rev-vdW-DF2 gives CH3OH adsorbed on (10-15)-oriented Ru precovered with ethylbenzene at 1.8 × 10¹⁴ molecules/cm² (1.69 nm² cell, PhEt: ethylbenzene) a shortest bond from adsorbate O to surface Ru of 2.35 Å, a C-H bond length within the adsorbate of 1.10 Å, a C-O bond length within the adsorbate of 1.44 Å and a O-H bond length within the adsorbate of 0.99 Å.

rev-vdW-DF2 predicts that O2 adsorbed on bare RuAl(110) (coverage 1.00 per nm², intact) (remark: at best metastable, as a reacted form is lower in r2SCAN+rVV10) has a shortest bond from adsorbate O to surface Ru of 1.95 Å.

rev-vdW-DF2 gives SiOC(CH3)(CHC(CH3)(O)) adsorbed on Ru/Si-terminated CsCl-type RuSi(110) a shortest bond from adsorbate O to surface Ru of 2.23 Å, a shortest bond from adsorbate Si to surface Ru of 2.30 Å, a shortest bond from adsorbate Si to surface Si of 2.60 Å, a longest C-C bond length within the adsorbate of 1.50 Å, a longest C-O bond length within the adsorbate of 1.35 Å and a O-Si bond length within the adsorbate of 1.68 Å.

vdW-DF2 gives O2 adsorbate on a clean RuO2(110) substrate (coverage 0.85 per nm², intact) a shortest bond from adsorbate O to surface Ru of 2.08 Å.